HSE06 on r2SCAN geometries predicts that an O atom (bonded to 3 In at 2.02 to 2.12 Å) in amorphous In-Ga mixed oxide with a molar In-to-Ga ratio of 2:1 (no defects, quench #7) (remark: such values missed their lab check; a learned potential made the glass) has a quadrupole coupling C_Q of ¹⁷O of 5.22 MHz. LAK on r2SCAN geometries gives an O atom (bonded to 2 In and 1 Zn; 3.43 Å from the defect) at an O vacancy holding two H (charge +2; as one H on metal and a hydroxyl; the missing O was bonded to 2 In and 2 Zn; nearest metals Zn at 1.9 Å, In at 2.2 Å, In at 2.5 Å, Zn at 2.6 Å and Ga at 3.3 Å) in amorphous mixed oxide of indium, gallium and zinc in the atomic proportions 1:1:2 (remark: such values missed their lab check; a learned potential made the glass) a quadrupole coupling C_Q of ¹⁷O of 3.82 MHz. HSE06 on r2SCAN geometries gives an O atom (bonded to 2 Ga and 1 Zn; 3.19 Å from the defect) at an O vacancy (charge 0; the missing O was bonded to 1 In and 2 Ga; nearest metals Ga at 1.8 Å, In at 1.8 Å, Ga at 2.8 Å, Ga at 3.3 Å and Zn at 3.3 Å) in amorphous mixed oxide of indium, gallium and zinc in the atomic proportions 1:3:2 (remark: such values missed their lab check; a learned potential made the glass; the sign means little, as η is near 1) a quadrupole coupling C_Q of ¹⁷O of -3.91 MHz. LAK on r2SCAN geometries predicts that an O atom (bonded to 1 In and 3 Ga; 3.13 Å from the defect) at an O vacancy (charge 0; the missing O was bonded to 1 In and 2 Ga; nearest metals Ga at 1.5 Å, In at 1.9 Å, Ga at 2.4 Å, Ga at 3.3 Å and Ga at 3.7 Å) in amorphous mixed oxide of indium, gallium and zinc in the atomic proportions 2:3:1 (remark: such values missed their lab check; a learned potential made the glass) has a quadrupole coupling C_Q of ¹⁷O of -3.08 MHz.